Computed values

amorphous 1:2:1 indium-gallium-zinc oxide, H on metal at an O vacancy holding two H (charge 0); r²SCAN (remark: such values missed their lab check, which had only other elements; a learned potential made the glass; some sites include a lasting rearrangement of the glass); magnitude of the ²H quadrupole coupling constant C_Q (e²qQ/h), mean of 3 sites bonded to 1 In and 1 Zn: 0.069 MHz
hydroxylated m-HfO2(-111) surface (OH coverage: 2.3 nm⁻² terminal, 2.3 nm⁻² bridging), band of the bend of OH bonded to two Hf (the lower in wavenumber of 2 such; 2 modes per cell) at the reacting site before the step O-H* + SiCl4 → O-SiCl3* + HCl, slab model with a cell area of 1.3 nm²; r2SCAN+rVV10 (remark: such values missed their lab check in r2SCAN+rVV10); intensity-weighted average harmonic wavenumber: 936 cm⁻¹; harmonic wavenumber ν̃ of the deuterated analogue (D instead of H): 679 cm⁻¹
amorphous 10:1:1 indium-gallium-zinc oxide, O atom (bonded to 3 In at 2.01 to 2.19 Å), quenched, defect-free, sample ID 6; HSE06 on r2SCAN geometries (remark: such values missed their lab check; a learned potential made the glass); C_Q(¹⁷O): -3.84 MHz
CoSi2 in #225, randomly distributed In_Si substitutional defects, concentration 18% on the silicon sublattice, 12.1 per 100 sites overall, frozen ions, orientationally averaged; LDA + Kubo-Greenwood on PBEsol geometries; residual resistivity ρ_0: 76.0 μΩ-cm; residual resistivity per unit defect concentration: 6.3 μΩ cm per % of sites
clean MgO(100), surface Mg atom (bonded to 5 O, and to Si of the adsorbate; 0.1 Å above the adsorbate-free surface's top heavy atom) beside the adsorbed product of the step Si2Cl6 → SiCl3* + SiCl3* (SiCl3 = trichlorosilyl), surface coverage 0.71 nm⁻²; PBEsol ΔSCF on r2SCAN+rVV10 geometries (remark: its lab check passed, but had no case like this; the product may have lower forms); XPS chemical shift of Mg 2p3/2 from the substrate component: 0.57 eV
bare Ru(0001), gain peak (mostly the C-O stretch of O bonded to C and Ru) in the infrared difference spectrum (after less before, reacting groups only, field normal to the surface, 20 cm-1 line width) of the step Cu(acac)2 → Cu(acac)* + acac*, 1.0 nm² cell; r2SCAN+rVV10 (remark: such values missed their lab check in r2SCAN+rVV10; the product may have lower forms); harmonic vibrational frequency: 1292 cm⁻¹
AlN, Li–Be defect pair (Li(Al)–Be(Al)), charge -1, spin 1, about C1 symmetry, nucleus: N with 1 Be at 1.78 Å, 2 Al at 1.89 to 1.91 Å and 1 Li at 2.18 Å, with the most spin; HSE06; principal component of A(¹⁴N) with the smallest absolute value: -7.41 MHz; principal component of A(¹⁴N) with the second-largest magnitude: -7.86 MHz; principal ¹⁴N hyperfine coupling constant of largest magnitude: 46.1 MHz; core contribution to A_iso(¹⁴N): -17.8 MHz
amorphous SiO2 with an areal OH density of 4.1 groups/nm², reaction O-H* + O-SiHMe2* → (O)2SiMe2* + H2 (later ligand exchange; following O-H* + SiH2Me2 → O-SiHMe2* + H2; the grafted Si is bonded to one O of the surface), 1.45 nm² simulation cell; r2SCAN+rVV10 (remark: one patch of a glass that a learned potential made); R(H-H) in the transition-state geometry, new bond: 1.06 Å; transition-state interatomic distance of the Si–O bond made in the reaction: 1.87 Å; transition-state interatomic distance of the H–O bond made in the reaction: 1.36 Å; transition-state interatomic distance of the O–H bond broken in the reaction, smaller of two values: 1.09 Å; R(O-H) in the transition-state geometry, longer of the two bonds broken: 1.15 Å; d(Si–H) at the TS (bond cleaved): 1.72 Å
Si3N4 capped with SiO2, N atom (bonded to 4 Si at 1.84 to 2.01 Å; 4.4 Å from the defect's centre; 5.3 Å into the amorphous Si3N4 from the other interface) at an N vacancy (charge +1; 6.2 Å into the amorphous Si3N4 from the interface) in a stack; r2SCAN ΔSCF on HSE06 geometries (remark: atoms' shifts narrowly missed their lab check; one small model of the interface); N 1s core-level shift relative to the same atom in the defect-free structure: 1.69 eV
β-Si3N4(0001) with 6.0 NH2 and 6.0 NH per nm², band of the Hf-N stretch of NH2 bonded to Hf and N (mixed with the symmetric Hf-N stretch of NH2 bonded to Hf and Si; one mode per cell) at the reacting site after the step N-HfCl3* + N2H4 → N-HfCl2(NHNH2)* + HCl (earlier: HfCl4 binds at N-H and loses Cl as HCl), 1.5 nm² cell; rev-vdW-DF2 (remark: not checked against measurements; the product may have lower forms; less sure, as it couples to atoms that were held); infrared intensity I_⊥ (per cell, field perpendicular to the surface plane): 1.9 km/mol
clean TiN(100), F atom (bonded to C) of intact adsorbed CF, surface coverage 0.86 nm⁻²; PBEsol ΔSCF on r2SCAN+rVV10 geometries (remark: its lab check passed, but had no case like this; at best metastable, as a reacted form is lower); binding energy of the F 1s photoemission line (zero at the Fermi level, calibrated using one measured line): 685.53 eV
GaN, vacancy–B defect pair (V(N)–B(Ga)), spin magnetic moments of 1 and 0 μB in charge states +2 and +1, respectively, metastable in charge state +1; HSE06 (remark: one charge is never the lowest (negative U); such values missed their lab check); PL FWHM (0 K, electron capture, initial charge +2): 0.42 eV